According to r2SCAN+rVV10, the reaction SiMe3(OMe) → C4H11OSi* + H* (by C-H scission, on the surface's metal atoms; SiMe3(OMe) = methoxytrimethylsilane) on clean TiN(100) (lateral cell area: 1.16 nm²) has a Bader atomic charge of the Ti atom taking part in the reaction, at the transition state of 1.84 e, a Bader atomic charge of the C atom taking part in the reaction, at the transition state of -1.10 e and a Bader atomic charge of the H atom taking part in the reaction, at the transition state of -0.18 e.
At the r2SCAN molecular dynamics level, the recoil ejection of Al from the surface of adsorbate-free Al(111) (kick 50° from the outward normal at a random open azimuth to the Al atom, which has 9 Al-Al bonds to the surface and is outermost, 0.83 nm² cell at 0 K, one trajectory after a recoil of 6.658 eV) shows a change in potential energy ΔU at t = 12.02 fs of 1.01 eV, a change in potential energy ΔU at t = 24.18 fs of 1.80 eV, a change in potential energy ΔU at t = 34.03 fs of 1.74 eV, a change in potential energy ΔU at t = 44.16 fs of 2.40 eV, a change in potential energy ΔU at t = 54.9 fs of 2.97 eV and a change in potential energy ΔU at t = 68.57 fs of 3.47 eV.
At the LAK on r2SCAN geometries level, a Ga atom (bonded to 4 O; 3.60 Å from the defect) at an O vacancy holding two H (charge +2; as one H on metal and a hydroxyl; the missing O was bonded to 1 In, 1 Ga and 1 Zn; nearest metals Ga at 1.8 Å, In at 2.4 Å, Zn at 2.5 Å, Zn at 3.0 Å and Ga at 3.6 Å) in InGaZnO4 in the amorphous state (remark: such values missed their lab check; a learned potential made the glass) shows a NQCC C_Q for Ga-71 of -15.4 MHz.
At the PBEsol level, Ca4Hf3O10 (P21/c) (remark: the Ruddlesden-Popper cell can't hold tilts that may lower it) shows a low-frequency dielectric constant (at 0 K) of 23.
According to r2SCAN with HSE06 band edges, Fe_i in diamond cubic silicon (Fd-3m, cubic) (at the chemical-potential limit giving the lowest formation energy, Δμ(Fe) = -0.84 eV (elemental reference)) (remark: a lower state may be missing) has a formation energy E_f of the defect with charge +1 for a Fermi level at the top of the valence band of 1.96 eV, a formation energy E_f of the defect with charge 0 for a Fermi level at the top of the valence band of 2.37 eV and a formation energy with the Fermi level at midgap of 2.37 eV.
At the harmonic transition-state theory on RPBE//rev-vdW-DF2 level, the dissociation of adsorbed MoO2F into adsorbed MoOF and O on Mo(321) shows a log₁₀ of the forward rate constant kf (s⁻¹) at 200 °C of 6.8, a log₁₀ of the forward rate constant kf (s⁻¹) at 300 °C of 8.0, a log₁₀ of the forward rate constant kf (s⁻¹) at 400 °C of 8.8 and a log10 of the backward rate constant in site⁻¹ s⁻¹ at 300 °C and unit coverages of 4.9.
According to r2SCAN+rVV10, Ba-substituted polar orthorhombic HfO2 with Ba on 3.12% of cation sites and 1.56% of the O sites vacant to compensate it ((001) thin film, in-plane biaxial strain 0%, one Hf31BaO63 quasirandom supercell, homogeneous ferroelectric switching along the Pbcm path in which O²⁻ penetrates the cation planes) (remark: not checked against measurements) has an energy barrier to polarisation reversal, ΔEb of 160.2 meV per formula unit, a reaction energy of polarization switching, E_final − E_initial, without dopant rearrangement of -0.1 meV per formula unit and a c-axis spontaneous polarization, half the polarization change on switching of 64.9 μC/cm2.
At the scalar-relativistic MP2 level, a single gas-phase pair of neutral S and Te atoms (lowest-energy electronic solution found, head-on encounter, energy as ECM) (remark: not checked against measurements) shows a minimum internuclear distance at a collision energy of 1 eV of 1.774 Å, a minimum internuclear distance at a collision energy of 3 eV of 1.712 Å, a minimum internuclear distance at a collision energy of 10 eV of 1.576 Å, a minimum internuclear distance at a collision energy of 30 eV of 1.378 Å, a minimum internuclear distance at a collision energy of 100 eV of 1.092 Å and a minimum internuclear distance at a collision energy of 300 eV of 0.824 Å.
According to optB88-vdW//rev-vdW-DF2, SiH3SiH2 adsorbed on Si-terminated C54-TiSi2(111) precovered with 17.6 Ti per nm² (1.36 nm² cell) (remark: the same calculation in rev-vdW-DF2 missed its lab check on clean surfaces; an adsorbate has partly split) has a formation energy relative to SiH4(g) and H2(g) of -2.77 eV and an adsorption energy difference from the bare surface (positive if weaker) of -2.29 eV.
At the PBE0-D3(BJ)//ωB97X-D3(BJ) level, dissociative electron attachment to gas-phase TiH4 yielding TiH3⁻ + H (remark: not checked against measurements) shows a thermodynamic threshold energy at 0 K of 1.01 eV.
According to PBE0-D3(BJ)//ωB97X-D3(BJ), gaseous MoCl4(OtBu)⁻ (triplet, anion of: (tert-butoxo)tetrachloromolybdenum) (remark: the singlet is spin-contaminated, so the true gap is probably about twice this) has a ΔE_elec(singlet − triplet) of 0.34 eV.
At the r2SCAN+rVV10 level, the reaction [C2H5S]* + MoCl5 → Cl* + [C2H5S]MoCl4 at a full inhibitor layer of ethanethiol (bound by EtSH + OH* → C2H5S* + H2O; 4.5 per nm²), less one molecule per cell, on amorphous Al2O3 surface with an OH density of 7.2 nm⁻² (lateral cell area: 1.11 nm²) (remark: not checked against measurements; from a constrained structure, not a true saddle; one patch of a glass that a learned potential made; the slab has a lower form) shows a transition-state energy relative to the separated reactants of -0.64 eV and an Ea from the adsorbed state of 0.85 eV.
At the optB88-vdW//rev-vdW-DF2 level, Rh(acac)2* + H* → Rh(acac)* + Hacac* on Rh(211) (Hacac: acetylacetone (enol), acac: acetylacetonate) (remark: this method puts whole depositions too far uphill) shows an energy change of the surface reaction, each species adsorbed on its own of -0.12 eV.
At the ωB97M-V/SMD//B3LYP-D4 level, hydrolytic Si–N scission mediated by aqueous H3PO4 in a Si(NHSiH3)2F-NHSiH3 cluster representing silicon nitride (associative pathway, 3 additional explicit waters, etchant concentration 1 mol/L) (remark: this method missed its lab check) shows an electronic energy of the fourth transition state relative to the separated reactants (Si-O forms) of -52.8 kJ/mol, an electronic energy of the fourth intermediate (an adduct) with respect to the isolated reactants of -87.6 kJ/mol, an electronic energy of the fifth transition state relative to the separated reactants (H transfer) of -76.8 kJ/mol, a relative electronic energy of adduct IM5 (separated reactants as zero) of -98.5 kJ/mol, an electronic energy of the sixth transition state relative to the separated reactants (Si-O breaks and H transfer) of -48.4 kJ/mol and an electronic energy of the sixth intermediate relative to the separated reactants (adduct) of -71.6 kJ/mol.
According to HSE06, P_Ta in B-tantalum(V) oxide (remark: this charge state isn't settled) has a closest phosphorus–oxygen distance, charge state +2 of 1.51 Å, an off-center displacement of P (charge state +2) of 0.66 Å, a closest phosphorus–oxygen distance, charge state 0 of 1.50 Å, an off-center displacement of P (charge state 0) of 1.62 Å, a closest phosphorus–oxygen distance, charge state -2 of 1.60 Å and an off-center displacement of P (charge state -2) of 0.44 Å.
At the PBEsol ΔSCF on HSE06 geometries level, the mean line of the regular Si atoms inside the 4H-SiC in a stack of heterostructure of SiO2 on 4H-SiC with (1-100) substrate orientation (remark: one small model of the interface) shows a binding-energy separation between the Si 2p core level and the 4H-SiC VBM (calibrated with one measured line) of 99.80 eV.
At the r2SCAN-D4//ωB97X-D3(BJ) level, the gas-phase dissociative electron attachment e⁻ + SnCl3(NSi2H6) → SnCl3 + NSi2H6⁻ (remark: not checked against measurements) shows a thermodynamic threshold energy at 0 K of 0.13 eV.
According to ωB97M-V/SMD//B3LYP-D4, the aqueous cleavage of the Si-H bond of Si(GeH3)3-H (a cluster model of SiGe) by F⁻ (3 further explicit waters, etchant at 1 mol/L, associative path) (remark: this method missed its lab check) has a relative Gibbs energy of the pre-reactive complex (25 °C, separated reactants as zero) of 30.5 kJ/mol, a Gibbs free energy of the first transition state (Si-F bond formation) relative to the separated reactants at 25 °C of 69.5 kJ/mol, a Gibbs free energy change for forming the intermediate adduct from the separated reactants at 25 °C of 53.1 kJ/mol, a Gibbs free energy ΔG at 25 °C of the second transition state, in which the Si–H bond breaks and hydrogen is transferred, referenced to infinitely separated reactants of 128.5 kJ/mol and a relative free energy of the product complex (PC) at 25 °C, with the sum of the isolated reactants set to zero of -3.7 kJ/mol.
At the r2SCAN level, Ge_Al in wurtzite aluminum nitride (P6_3mc, hexagonal) (defect charge of +1) shows an interatomic separation r(Ge-N) for the 3 N atoms closest to Ge of 1.88 Å, a longitudinal force constant ΦL(Ge–N) for the 3 N atoms nearest to Ge of 12.7 eV/Å², a 4th shortest Ge–N interatomic distance of 1.89 Å and a k_stretch(Ge–N) for the 4th nearest N of 11.9 eV/Å².
According to PBEsol on HSE06 geometries, Al_Sn in rutile stannic oxide (P4_2/mnm, tetragonal) (charge +1, spin 1, about C1 symmetry, nucleus: Sn with 6 O at 2.06 to 2.11 Å, 3.64 Å from the atom with the most spin, mean of 2 alike) (remark: not a gapped ground state in this method; the isotropic part lacks core polarization) has an isotropic ¹¹⁹Sn hyperfine coupling constant A_iso of 24.9 MHz and an axial component b of the tin-119 hyperfine tensor (A∥ = A_iso + 2b) of 0.30 MHz.
At the ωB97X-D3(BJ) level, the product complex of the gas-phase protolysis Rh(C2H4)2Cp + CH3OH → Rh(C2H4)2(CH3O) + CpH (singlet spin state) shows a Rh-C bond length (bond that breaks during the reaction) of 2.37 Å, a Rh-C MBO (bond broken on reaction) of 0.71, a H-O bond length (bond that breaks during the reaction) of 4.83 Å, a H-O MBO (bond broken on reaction) of 0.00, a d(Rh–O) for the bond formed by the reaction of 1.96 Å and a Mayer bond order of the Rh–O bond formed in the reaction of 0.60.
According to LAK on r2SCAN geometries, Te-doped InAs (F-43m, 6.25% of As sites substituted, 1.1×10²¹ cm⁻³) (periodically repeated neutral impurity, at the pure host's r2SCAN+rVV10 lattice constants, SOC not included) (remark: not checked against measurements; the sampled k-points may miss some valleys) has an EF relative to the CB edge (undoped host, equal number of excess electrons, jellium countercharge) of 1.318 eV.
At the scalar-relativistic ωB97M-V level, a single gas-phase pair of neutral Ag and Cs atoms (lowest-lying state found, measured from the free-atom dissociation limit) (remark: not checked against measurements) shows a pair interaction energy at an interatomic distance of 1.4 Å of 50.62 eV, a pair interaction energy at an interatomic distance of 1.5 Å of 33.65 eV, a pair interaction energy at an interatomic distance of 1.6 Å of 22.42 eV, a pair interaction energy at an interatomic distance of 1.8 Å of 9.847 eV, a pair interaction energy at an interatomic distance of 2 Å of 4.079 eV and a pair interaction energy at an interatomic distance of 2.2 Å of 1.326 eV.
According to r2SCAN+rVV10, Rh-for-W substitution in a freestanding 2H-phase WSe2 monolayer (remark: a lower bound, as the guest's own compounds aren't counted; not checked against measurements) has a formation energy in charge state 0, W-rich conditions, with Rh in equilibrium with fcc Rh of 2.80 eV and a formation energy in charge state 0, Se-rich conditions, with Rh in equilibrium with fcc Rh of 1.18 eV.